- pristine Ru(0001), surface Ru atom (bonded to H and 9 Ru, and to C of the adsorbate; level with the adsorbate-free surface's top heavy atom) beside reacted EtI (split into C2H5 (on Ru) and I (on Ru)), surface concentration Γ = 0.99 nm⁻²: r2SCAN on r2SCAN+rVV10 geometries (remark: other products may be lower) ground-state Bader charge of Ru 0.05 e, Q_Bader of Ru (final state, incl. core-hole charge) -0.23 e